{"formula": "m-hafnium oxide", "case": "silver substituting for hafnium", "xc": "G0W0 from r2SCAN + r2SCAN relaxation energies", "remark": "less sure for a partly filled d or f shell; the host's gap may be too narrow; not converged with the cell's size; not checked against measurements", "(0/+1) thermodynamic transition level above the valence band edge [eV]": 0.83, "(-2/-1) thermodynamic transition level above the valence band edge [eV]": 2.13, "(-3/-2) thermodynamic transition level above the valence band edge [eV]": 3.04}